| Compound | Symmetry | Functional | Atomic volume [Å^3/atom] |
|---|---|---|---|
| Ta2O3F4 | P4/mbm, no. 127 | r2SCAN meta-GGA | 13 |